DFT results

[GGA-PBEsol] LaNiZnGe2 [I-4m2, tetragonal], lattice fixed to that of LaPdZnGe2: electronic density of states near the Fermi level (within about 0.2 eV) = 0.305 states/eV per atom, intraband plasma frequency ω_p (isotropic average) = 3.715 eV, ab-plane unscreened plasma frequency = 3.928 eV, intraband plasma energy for polarisation parallel to the c axis = 3.246 eV, direction-averaged resistivity scaling figure of merit (ρ_0λ) = 20.86 10⁻¹⁶ Ω m², product of resistivity and electron mean free path in the ab plane = 19.72 10⁻¹⁶ Ω m²
[SCAN+rVV10] ScCuOS [P4/nmm]: enthalpy of formation = -2.17 eV atom⁻¹
[EAM (force field)] Ta2CoAl3 [R-3m, rhombohedral] (remark: doubtful: it relaxed to a cell whose proportions differ from the given one's by over 8%): softest optical mode frequency at q = 0 (negative if unstable) = -48.62 1/cm
[HSE] SrCaWMoO8 [I-4, tetragonal]: calculated smallest direct gap = 5.436 eV